DFT results

crystal, system, theory, remark, transition-state energy relative to the adsorbed reactant [eV]
cleavage of (CH3)3CNH2* into CH3C(CH2)(CH3)NH2* and H* on the (0001) face of ruthenium predosed with 3.1 Me-amd per square nanometre, "1.59 nm² cell, Me-amd: N,N'-dimethylacetamidinate", RPBE//rev-vdW-DF2, "the reactant is unbound in this method, so this means little", 3.34
AlH(CH3)2Cl* → AlH(CH3)Cl* + CH3* on Al/Ru-terminated RuAl(110), -, optB88-vdW//rev-vdW-DF2, "the same calculation in rev-vdW-DF2 missed its lab check; only an estimate, as no saddle converged; further bonds break past the saddle", 0.07